DFT results

- monoclinic Mo₃PtS₇Te in Pm, #6, +1.2% uniaxial strain along [100]: rev-vdW-DF2 atomic volume 20 Å^3/atom
- tetragonal FePt₃Cu₂ in P4/mmm, #123: PBEsol (remark: without LO-TO splitting) ω_max(Γ) 218 cm-1
- tetragonal Mn₂Pd₅Cu in I4/mmm, #139: GAM total magnetic moment per atom 1.2 Bohr magnetons per atom
- tetragonal Ti₂InAl in P4/mmm, #123: MACE-MPA-0 (machine-learned potential) minimum optical phonon frequency ω_min at the Γ point (imaginary modes negative) 108.7 cm-1
- tetragonal MgMnCu₂N in P4/mmm, #123: OFR2 (remark: not the ground state; doubtful: it includes the strain energy of another functional's geometry) ΔHf 0.0 eV atom⁻¹
- rhombohedral TiNb₂Ru₄Al in R3̄m, #166, +2% biaxial strain in the (0001) plane: r2SCAN strain along the (0001) plane normal -1.667 %
- orthorhombic C₅H₁₂Cl₂N₂Pd in P2₁2₁2₁, #19, at 3 GPa: HSE06 me* 4.80 m₀
- orthorhombic Ca₂Pt₂Li in Immm, #71: r2SCAN incompressibility 70 GPa
- rhombohedral Ca₄Co₃Ir₃Pb₂ in R3̄m, #166, +3% biaxial strain in the (0001) plane: LDA electronic density of states near the Fermi level (within about 0.4 eV) 1.065 states/eV per atom, spin polarisation near the Fermi level -42.06 %, max. atomic spin moment ms 1.360 μB
- trigonal CaYPd₂Sn₂ in P3̄m1, #164: PET-MAD-S 1.6 (machine-learned potential) (remark: without LO-TO splitting) ω_max(Γ) 207 cm-1
- tetragonal MgGa₂Te₄ in I422, #97, at 2 GPa: LDA theoretical bandgap 0.0 eV
- orthorhombic Ir₃SiO₈ in Immm, #71: LDA (remark: doubtful: it includes the strain energy of another functional's geometry) ΔHf -1.7 eV atom⁻¹